Relaxed structures from a DFT study of OH adsorbed on Rh(211) precovered with 1.7 (Cp) per nm²

They can include metastable forms and reference structures, such as a clean host or a free molecule. Learned potentials proposed many of the starting structures, and made any amorphous part.

A slab (C15H16ORh120), relaxed in rev-vdW-DF2 with the first 60 atoms held:
152
Lattice="13.4753 0 0 -2.6951 13.2031 0 0 0 25" pbc="T T F"
Rh 6.738 0 6
Rh -0.27 1.32 6
Rh 6.199 2.641 6
Rh -0.808 3.961 6
Rh 5.66 5.281 6
Rh -1.347 6.601 6
Rh 5.121 7.922 6
Rh -1.887 9.242 6
Rh 4.582 10.562 6
Rh -2.426 11.883 6
Rh 2.156 0.44 6.778
Rh 8.624 1.76 6.778
Rh 1.617 3.081 6.778
Rh 8.085 4.401 6.778
Rh 1.078 5.721 6.778
Rh 7.546 7.042 6.778
Rh 0.539 8.362 6.778
Rh 7.007 9.682 6.778
Rh 0 11.002 6.778
Rh 6.468 12.323 6.778
Rh 11.05 0.88 7.556
Rh 4.043 2.2 7.556
Rh 10.511 3.521 7.556
Rh 3.504 4.841 7.556
Rh 9.972 6.161 7.556
Rh 2.965 7.482 7.556
Rh 9.433 8.802 7.556
Rh 2.426 10.122 7.556
Rh 8.894 11.443 7.556
Rh 1.887 12.763 7.556
Rh 0 0 8.334
Rh 6.468 1.32 8.334
Rh -0.539 2.641 8.334
Rh 5.929 3.961 8.334
Rh -1.078 5.281 8.334
Rh 5.39 6.601 8.334
Rh -1.617 7.922 8.334
Rh 4.851 9.242 8.334
Rh -2.156 10.562 8.334
Rh 4.312 11.883 8.334
Rh 8.894 0.44 9.112
Rh 1.887 1.76 9.112
Rh 8.355 3.081 9.112
Rh 1.347 4.401 9.112
Rh 7.816 5.721 9.112
Rh 0.808 7.042 9.112
Rh 7.277 8.362 9.112
Rh 0.27 9.682 9.112
Rh 6.738 11.002 9.112
Rh -0.269 12.323 9.112
Rh 4.312 0.88 9.89
Rh 10.78 2.2 9.89
Rh 3.773 3.521 9.89
Rh 10.241 4.841 9.89
Rh 3.234 6.161 9.89
Rh 9.702 7.482 9.89
Rh 2.695 8.802 9.89
Rh 9.163 10.122 9.89
Rh 2.156 11.443 9.89
Rh 8.624 12.763 9.89
Rh 5.638 5.275 10.646
Rh 5.117 7.927 10.643
Rh 13.19 1.312 10.66
Rh 6.177 2.634 10.655
Rh 12.645 3.96 10.665
Rh 12.107 6.602 10.688
Rh 11.568 9.241 10.68
Rh 4.566 10.565 10.657
Rh 11.04 11.878 10.66
Rh 4.029 13.196 10.661
Rh 2.144 0.421 11.409
Rh 8.607 1.747 11.391
Rh 1.588 3.069 11.392
Rh 8.057 4.391 11.395
Rh 1.037 5.715 11.397
Rh 7.515 7.048 11.404
Rh 0.499 8.366 11.403
Rh 6.98 9.69 11.423
Rh -0.013 11.004 11.408
Rh 6.458 12.305 11.411
Rh 11.059 0.862 12.195
Rh 4.041 2.185 12.19
Rh 10.521 3.516 12.179
Rh 3.489 4.858 12.192
Rh 9.973 6.168 12.17
Rh 2.947 7.49 12.165
Rh 9.442 8.821 12.206
Rh 2.429 10.12 12.22
Rh 8.899 11.442 12.19
Rh 1.889 12.757 12.19
Rh 6.456 1.312 13.021
Rh 12.931 2.631 13.027
Rh 5.915 3.948 13.025
Rh 5.37 6.598 13.008
Rh 4.838 9.256 13.013
Rh -2.149 10.581 13.028
Rh 4.323 11.893 13.029
Rh -2.688 13.201 13.039
Rh 12.389 5.249 13.247
Rh 11.837 7.95 13.249
Rh 8.859 0.466 13.675
Rh 1.863 1.776 13.678
Rh 8.302 3.064 13.695
Rh 1.359 4.38 13.681
Rh 7.738 5.695 13.688
Rh 0.781 7.029 13.707
Rh 7.223 8.336 13.684
Rh 0.285 9.686 13.674
Rh 6.678 10.995 13.83
Rh -0.321 12.32 13.835
Rh 10.699 2.199 14.404
Rh 3.725 3.533 14.403
Rh 10.09 4.817 14.424
Rh 9.556 7.406 14.419
Rh 4.248 0.894 14.467
Rh 3.239 6.133 14.451
Rh 2.7 8.791 14.45
Rh 9.091 10.1 14.465
Rh 2.118 11.425 14.467
Rh 8.552 12.773 14.469
C -0.892 5.49 15.478
C -0.247 6.83 15.486
C -1.373 7.803 15.474
H -0.324 4.618 15.82
H -1.204 8.83 15.816
C 11.197 5.65 15.975
C 10.894 7.103 15.974
O 3.231 7.516 16.015
C 6.824 11.035 15.994
C -0.158 12.341 15.999
H 0.581 6.999 16.2
C 3.128 0.467 16.278
H 4.157 7.686 16.276
C 7.888 10.043 16.269
H 5.784 10.833 16.275
C 0.921 11.366 16.278
H -1.194 12.125 16.286
C 7.434 12.354 16.279
H 9.537 0.019 16.574
C 4.524 0.306 16.572
H 2.525 1.328 16.569
H 7.668 9.014 16.558
H 0.726 10.334 16.575
C 9.11 10.737 16.566
C 2.13 12.079 16.573
C 8.827 12.172 16.572
H 10.848 5.022 16.809
H 10.33 7.538 16.814
H 5.164 1.054 17.04
H 3.014 11.654 17.049
H 9.984 10.3 17.053
H 9.474 12.908 17.051

A slab (C15H16ORh120), relaxed in rev-vdW-DF2 with the first 60 atoms held:
152
Lattice="13.4753 0 0 -2.6951 13.2031 0 0 0 25" pbc="T T F"
Rh 6.738 0 6
Rh -0.27 1.32 6
Rh 6.199 2.641 6
Rh -0.808 3.961 6
Rh 5.66 5.281 6
Rh -1.347 6.601 6
Rh 5.121 7.922 6
Rh -1.887 9.242 6
Rh 4.582 10.562 6
Rh -2.426 11.883 6
Rh 2.156 0.44 6.778
Rh 8.624 1.76 6.778
Rh 1.617 3.081 6.778
Rh 8.085 4.401 6.778
Rh 1.078 5.721 6.778
Rh 7.546 7.042 6.778
Rh 0.539 8.362 6.778
Rh 7.007 9.682 6.778
Rh 0 11.002 6.778
Rh 6.468 12.323 6.778
Rh 11.05 0.88 7.556
Rh 4.043 2.2 7.556
Rh 10.511 3.521 7.556
Rh 3.504 4.841 7.556
Rh 9.972 6.161 7.556
Rh 2.965 7.482 7.556
Rh 9.433 8.802 7.556
Rh 2.426 10.122 7.556
Rh 8.894 11.443 7.556
Rh 1.887 12.763 7.556
Rh 0 0 8.334
Rh 6.468 1.32 8.334
Rh -0.539 2.641 8.334
Rh 5.929 3.961 8.334
Rh -1.078 5.281 8.334
Rh 5.39 6.601 8.334
Rh -1.617 7.922 8.334
Rh 4.851 9.242 8.334
Rh -2.156 10.562 8.334
Rh 4.312 11.883 8.334
Rh 8.894 0.44 9.112
Rh 1.887 1.76 9.112
Rh 8.355 3.081 9.112
Rh 1.347 4.401 9.112
Rh 7.816 5.721 9.112
Rh 0.808 7.042 9.112
Rh 7.277 8.362 9.112
Rh 0.27 9.682 9.112
Rh 6.738 11.002 9.112
Rh -0.269 12.323 9.112
Rh 4.312 0.88 9.89
Rh 10.78 2.2 9.89
Rh 3.773 3.521 9.89
Rh 10.241 4.841 9.89
Rh 3.234 6.161 9.89
Rh 9.702 7.482 9.89
Rh 2.695 8.802 9.89
Rh 9.163 10.122 9.89
Rh 2.156 11.443 9.89
Rh 8.624 12.763 9.89
Rh 13.191 1.318 10.653
Rh 6.185 2.634 10.651
Rh 12.644 3.957 10.657
Rh 5.637 5.285 10.652
Rh 12.109 6.602 10.664
Rh 5.105 7.923 10.661
Rh 11.578 9.242 10.664
Rh 4.569 10.56 10.669
Rh 11.034 11.874 10.667
Rh 4.027 13.194 10.658
Rh 2.134 0.423 11.399
Rh 8.603 1.728 11.431
Rh 1.593 3.075 11.389
Rh 8.051 4.395 11.4
Rh 1.048 5.725 11.398
Rh 7.518 7.052 11.414
Rh 0.525 8.372 11.414
Rh 6.997 9.678 11.418
Rh -0.009 10.99 11.415
Rh 6.453 12.324 11.426
Rh 11.049 0.876 12.182
Rh 4.039 2.19 12.172
Rh 10.508 3.502 12.19
Rh 3.498 4.827 12.197
Rh 9.973 6.173 12.191
Rh 2.965 7.497 12.199
Rh 9.437 8.806 12.191
Rh 2.429 10.13 12.199
Rh 8.9 11.44 12.218
Rh 1.89 12.765 12.226
Rh -0.002 0.006 13.027
Rh 6.46 1.315 13.011
Rh 12.934 2.636 13.038
Rh 5.908 3.964 13.013
Rh 12.391 5.275 13.033
Rh 5.378 6.607 13.037
Rh -1.613 7.929 13.032
Rh 4.851 9.245 13.032
Rh -2.152 10.564 13.037
Rh 4.311 11.884 13.026
Rh 1.837 1.762 13.684
Rh 8.315 3.104 13.669
Rh 1.328 4.382 13.692
Rh 7.789 5.691 13.671
Rh 0.792 7.006 13.677
Rh 6.715 11 13.668
Rh -0.294 12.357 13.683
Rh 7.218 8.332 13.819
Rh 0.216 9.672 13.823
Rh 8.835 0.441 13.902
Rh 10.182 4.831 14.395
Rh 3.176 6.119 14.409
Rh 8.625 12.777 14.44
Rh 4.278 0.892 14.458
Rh 10.723 2.235 14.47
Rh 3.73 3.541 14.458
Rh 9.644 7.437 14.464
Rh 2.634 8.763 14.475
Rh 9.092 10.092 14.478
Rh 2.091 11.449 14.473
C 8.528 1.101 15.99
O 4.372 2.296 15.998
C 7.356 8.28 15.979
C 0.345 9.701 15.986
C 6.348 12.969 16.038
H 7.475 1.354 16.119
H 5.305 2.526 16.178
H 5.728 12.083 16.184
C 9.633 2.028 16.313
C 8.447 7.32 16.265
H 6.322 8.044 16.254
C 1.412 8.715 16.273
H -0.696 9.49 16.258
C 7.926 9.613 16.259
C 0.944 11.024 16.271
C 7.789 13.028 16.354
C 10.819 1.241 16.514
H 8.255 6.285 16.549
H 1.196 7.686 16.562
C 9.643 8.049 16.574
C 2.625 9.417 16.58
C 9.32 9.477 16.574
H 7.297 10.45 16.553
C 2.334 10.85 16.579
H 0.347 11.892 16.556
H 9.459 3.011 16.753
H 11.721 1.586 17.015
H 8.275 12.269 16.974
H 10.53 7.635 17.055
H 3.498 8.984 17.069
H 9.938 10.227 17.071
H 2.967 11.591 17.07

A slab (C15H16ORh120), relaxed in rev-vdW-DF2 with the first 60 atoms held:
152
Lattice="13.4753 0 0 -2.6951 13.2031 0 0 0 25" pbc="T T F"
Rh 6.738 0 6
Rh -0.27 1.32 6
Rh 6.199 2.641 6
Rh -0.808 3.961 6
Rh 5.66 5.281 6
Rh -1.347 6.601 6
Rh 5.121 7.922 6
Rh -1.887 9.242 6
Rh 4.582 10.562 6
Rh -2.426 11.883 6
Rh 2.156 0.44 6.778
Rh 8.624 1.76 6.778
Rh 1.617 3.081 6.778
Rh 8.085 4.401 6.778
Rh 1.078 5.721 6.778
Rh 7.546 7.042 6.778
Rh 0.539 8.362 6.778
Rh 7.007 9.682 6.778
Rh 0 11.002 6.778
Rh 6.468 12.323 6.778
Rh 11.05 0.88 7.556
Rh 4.043 2.2 7.556
Rh 10.511 3.521 7.556
Rh 3.504 4.841 7.556
Rh 9.972 6.161 7.556
Rh 2.965 7.482 7.556
Rh 9.433 8.802 7.556
Rh 2.426 10.122 7.556
Rh 8.894 11.443 7.556
Rh 1.887 12.763 7.556
Rh 0 0 8.334
Rh 6.468 1.32 8.334
Rh -0.539 2.641 8.334
Rh 5.929 3.961 8.334
Rh -1.078 5.281 8.334
Rh 5.39 6.601 8.334
Rh -1.617 7.922 8.334
Rh 4.851 9.242 8.334
Rh -2.156 10.562 8.334
Rh 4.312 11.883 8.334
Rh 8.894 0.44 9.112
Rh 1.887 1.76 9.112
Rh 8.355 3.081 9.112
Rh 1.347 4.401 9.112
Rh 7.816 5.721 9.112
Rh 0.808 7.042 9.112
Rh 7.277 8.362 9.112
Rh 0.27 9.682 9.112
Rh 6.738 11.002 9.112
Rh -0.269 12.323 9.112
Rh 4.312 0.88 9.89
Rh 10.78 2.2 9.89
Rh 3.773 3.521 9.89
Rh 10.241 4.841 9.89
Rh 3.234 6.161 9.89
Rh 9.702 7.482 9.89
Rh 2.695 8.802 9.89
Rh 9.163 10.122 9.89
Rh 2.156 11.443 9.89
Rh 8.624 12.763 9.89
Rh 5.114 7.922 10.636
Rh 13.196 1.319 10.66
Rh 6.183 2.635 10.663
Rh 12.648 3.954 10.68
Rh 5.639 5.272 10.652
Rh 12.109 6.596 10.687
Rh 11.567 9.237 10.667
Rh 4.56 10.568 10.651
Rh 11.031 11.883 10.662
Rh 4.028 13.201 10.66
Rh 2.138 0.449 11.409
Rh 8.614 1.746 11.414
Rh 1.605 3.071 11.407
Rh 8.073 4.384 11.394
Rh 1.041 5.702 11.403
Rh 7.517 7.036 11.397
Rh 0.498 8.353 11.397
Rh 6.972 9.685 11.399
Rh -0.03 11.001 11.393
Rh 6.439 12.333 11.419
Rh 11.054 0.881 12.19
Rh 4.041 2.202 12.19
Rh 10.531 3.506 12.208
Rh 3.503 4.845 12.217
Rh 9.978 6.156 12.17
Rh 2.948 7.471 12.163
Rh 9.439 8.81 12.18
Rh 2.421 10.103 12.193
Rh 8.891 11.462 12.194
Rh 1.885 12.776 12.193
Rh 0.003 0.007 13.039
Rh 6.462 1.317 13.025
Rh -0.525 2.628 13.027
Rh 5.924 3.956 13.022
Rh 5.376 6.603 13.008
Rh 4.831 9.243 13.004
Rh 11.31 10.573 13.029
Rh 4.308 11.889 13.036
Rh 12.389 5.253 13.248
Rh 11.838 7.953 13.249
Rh 8.299 3.086 13.683
Rh 1.362 4.404 13.672
Rh 7.738 5.718 13.689
Rh 0.779 7.044 13.706
Rh 7.222 8.358 13.697
Rh 0.276 9.707 13.684
Rh 6.712 10.965 13.676
Rh -0.284 12.301 13.678
Rh 8.83 0.427 13.825
Rh 1.837 1.743 13.836
Rh 10.081 4.853 14.421
Rh 3.237 6.173 14.447
Rh 9.556 7.444 14.425
Rh 9.086 10.092 14.404
Rh 2.118 11.412 14.406
Rh 4.258 0.84 14.471
Rh 10.705 2.19 14.466
Rh 3.73 3.518 14.462
Rh 2.692 8.833 14.455
Rh 8.556 12.724 14.468
C -0.9 5.492 15.473
C -0.245 6.829 15.486
C -1.363 7.809 15.479
H -0.342 4.613 15.814
H -1.181 8.833 15.822
C 8.975 0.445 15.99
C 1.995 1.792 16
C 11.191 5.663 15.975
C 10.9 7.118 15.977
O 3.265 7.559 16.003
H 0.582 6.996 16.201
H 4.194 7.751 16.24
H 7.938 0.227 16.267
C 3.057 0.797 16.281
H 0.957 1.589 16.287
C 9.569 1.772 16.267
C 2.611 3.11 16.277
C 7.354 12.668 16.273
C 11.262 0.174 16.571
C 4.279 1.489 16.574
C 10.964 1.606 16.567
H 8.965 2.633 16.555
C 4.003 2.924 16.57
H 2.031 3.985 16.574
H 7.145 11.639 16.566
H 0.14 12.973 16.572
H 10.842 5.041 16.816
H 10.335 7.56 16.812
H 4.657 3.663 17.035
H 5.156 1.05 17.052
H 11.599 2.347 17.056
H 9.447 12.949 17.052

A slab (C15H16ORh120), relaxed in rev-vdW-DF2 with the first 60 atoms held:
152
Lattice="13.4753 0 0 -2.6951 13.2031 0 0 0 25" pbc="T T F"
Rh 6.738 0 6
Rh -0.27 1.32 6
Rh 6.199 2.641 6
Rh -0.808 3.961 6
Rh 5.66 5.281 6
Rh -1.347 6.601 6
Rh 5.121 7.922 6
Rh -1.887 9.242 6
Rh 4.582 10.562 6
Rh -2.426 11.883 6
Rh 2.156 0.44 6.778
Rh 8.624 1.76 6.778
Rh 1.617 3.081 6.778
Rh 8.085 4.401 6.778
Rh 1.078 5.721 6.778
Rh 7.546 7.042 6.778
Rh 0.539 8.362 6.778
Rh 7.007 9.682 6.778
Rh 0 11.002 6.778
Rh 6.468 12.323 6.778
Rh 11.05 0.88 7.556
Rh 4.043 2.2 7.556
Rh 10.511 3.521 7.556
Rh 3.504 4.841 7.556
Rh 9.972 6.161 7.556
Rh 2.965 7.482 7.556
Rh 9.433 8.802 7.556
Rh 2.426 10.122 7.556
Rh 8.894 11.443 7.556
Rh 1.887 12.763 7.556
Rh 0 0 8.334
Rh 6.468 1.32 8.334
Rh -0.539 2.641 8.334
Rh 5.929 3.961 8.334
Rh -1.078 5.281 8.334
Rh 5.39 6.601 8.334
Rh -1.617 7.922 8.334
Rh 4.851 9.242 8.334
Rh -2.156 10.562 8.334
Rh 4.312 11.883 8.334
Rh 8.894 0.44 9.112
Rh 1.887 1.76 9.112
Rh 8.355 3.081 9.112
Rh 1.347 4.401 9.112
Rh 7.816 5.721 9.112
Rh 0.808 7.042 9.112
Rh 7.277 8.362 9.112
Rh 0.27 9.682 9.112
Rh 6.738 11.002 9.112
Rh -0.269 12.323 9.112
Rh 4.312 0.88 9.89
Rh 10.78 2.2 9.89
Rh 3.773 3.521 9.89
Rh 10.241 4.841 9.89
Rh 3.234 6.161 9.89
Rh 9.702 7.482 9.89
Rh 2.695 8.802 9.89
Rh 9.163 10.122 9.89
Rh 2.156 11.443 9.89
Rh 8.624 12.763 9.89
Rh 5.11 7.919 10.65
Rh 6.72 -0.001 10.662
Rh 13.191 1.315 10.663
Rh 6.183 2.639 10.661
Rh 12.649 3.958 10.659
Rh 5.644 5.275 10.661
Rh 12.107 6.598 10.661
Rh 11.576 9.246 10.66
Rh 4.563 10.56 10.661
Rh 11.036 11.879 10.662
Rh 2.136 0.423 11.419
Rh 8.604 1.77 11.406
Rh 1.604 3.07 11.393
Rh 8.064 4.394 11.425
Rh 1.058 5.718 11.386
Rh 7.517 7.045 11.439
Rh 0.513 8.366 11.399
Rh 6.987 9.654 11.429
Rh -0.017 11.01 11.417
Rh 6.451 12.318 11.393
Rh 11.055 0.895 12.193
Rh 4.049 2.189 12.199
Rh 10.51 3.525 12.188
Rh 3.5 4.856 12.203
Rh 9.968 6.16 12.213
Rh 2.959 7.489 12.173
Rh 9.436 8.798 12.182
Rh 2.428 10.119 12.227
Rh 8.899 11.426 12.193
Rh 1.887 12.756 12.193
Rh 13.473 0.001 13.039
Rh 6.466 1.314 13.031
Rh -0.537 2.656 13.029
Rh 5.925 3.949 13.038
Rh 12.395 5.279 13.041
Rh 5.375 6.603 13.016
Rh 11.856 7.919 13.03
Rh 4.842 9.247 13.011
Rh -2.151 10.556 13.037
Rh 4.304 11.89 13.026
Rh 8.873 0.412 13.67
Rh 1.858 1.788 13.677
Rh 1.326 4.414 13.69
Rh 7.786 5.718 13.67
Rh 0.763 7.021 13.684
Rh 0.258 9.642 13.682
Rh 6.703 11.027 13.668
Rh 8.295 3.044 13.822
Rh -0.322 12.313 13.822
Rh 7.216 8.367 13.907
Rh 3.707 3.538 14.411
Rh 9.694 7.494 14.44
Rh 8.569 12.756 14.397
Rh 4.24 0.891 14.472
Rh 10.726 2.159 14.463
Rh 10.164 4.811 14.468
Rh 3.204 6.127 14.465
Rh 2.663 8.775 14.457
Rh 9.117 10.158 14.47
Rh 2.097 11.411 14.468
C 8.442 2.987 15.982
O 3.251 7.521 16.015
C 7.398 7.731 16.038
C 6.918 9.081 15.993
C -0.188 12.337 15.988
H 5.877 9.386 16.114
H 6.764 6.856 16.198
H 4.183 7.699 16.247
C 3.102 0.459 16.273
C 9.55 2.049 16.274
H 7.412 2.738 16.259
C 8.988 4.332 16.25
C 8.843 7.753 16.349
C 8.046 9.978 16.319
C 0.882 11.355 16.271
H -1.229 12.124 16.258
H 8.341 5.161 16.533
C 9.212 9.159 16.513
C 4.495 0.289 16.576
H 9.378 1.013 16.568
H 2.501 1.322 16.562
C 10.734 2.803 16.572
C 10.385 4.224 16.565
H 0.675 10.322 16.556
C 2.094 12.061 16.575
H 7.896 10.963 16.764
H 11.637 2.413 17.041
H 9.309 6.981 16.969
H 10.123 9.479 17.017
H 5.131 1.03 17.061
H 10.994 4.987 17.051
H 2.973 11.63 17.055
